Simulation summary

Calculations on V_O near the HfO2/GaAs(110) interface (2.0 Å into the amorphous HfO2 from interface 1, the upper (110) face of GaAs against HfO2, at a site bonded to 3 hafnium atoms) with TASK (remark: one site in one model; a metastable level in HSE06; the glass itself may hold the carrier; the same calculation in HSE06 missed its lab check) yield a transition level above valence band of GaAs (0/-1) of 1.48 eV.